LAK on r²SCAN geometries gives an O atom (bonded to 1 In and 3 Zn; 3.86 Å from the defect) at an O vacancy holding two H (charge 0; as two H on metals; the missing O was bonded to 2 In, 1 Ga and 1 Zn; nearest metals Ga at 1.7 Å, Zn at 2.1 Å, In at 2.5 Å, In at 2.8 Å and Ga at 2.9 Å) in low-density amorphous InGaZnO₄ (5.53 g/cm³) (remark: such values missed their lab check; a learned potential made the glass) a NQCC C_Q for ¹⁷O of 2.09 MHz.